DFT results

| formula | system | method | remark | computed band gap [eV] |
|---|---|---|---|---|
| perovskite SrTiO3 with 1 Zn for Sr in 8 formula units | stress-free, space group Amm2 | HSE06 on r2SCAN+rVV10 geometries | not checked against measurements | 3.74 |